formula  method  interfacial distance [Å]
V(110)/polar orthorhombic hafnia-structured HfO₂(110) interface  r²SCAN+rVV10  1.24
W(110)/Y₂O₃(110) interface  r²SCAN+rVV10  2.29
Cd(0001)/La-terminated La₂SiO₅(010) interface  r²SCAN+rVV10  2.68
Ir(111)/AlF₃(112̄0) interface  r²SCAN+rVV10  2.79
Ir(001)/ZrSiO₄(101) interface  r²SCAN+rVV10  2.08
Rh(001)/β-gallia-structured Ga₂O₃(010) interface  r²SCAN+rVV10  1.52
Ti(0001) on LiYF4(101) (scheelite structure)  r²SCAN+rVV10  1.47
Rh(001)/LaInO₃(001) interface  r²SCAN+rVV10  1.48
Ni(001)/polar orthorhombic hafnia-structured HfO₂(110) interface  r²SCAN+rVV10  1.99
Pt3Sn(111) on LiF(001) (rock salt structure)  r²SCAN+rVV10  2.79
Pd(111)/quartz-structured SiO₂(0001) interface  r²SCAN+rVV10  2.92
Ta(110) on TiO2(110) (brookite structure)  r²SCAN+rVV10  1.21